{"formula": "Mg4I5Br3", "sg": "Cm", "xc": "LDA", "remark": "doubtful: it includes the strain energy of another functional's geometry", "energy of mixing from MgBr2 and MgI2 in the P-3m1 structure [meV/atom]": 13.15}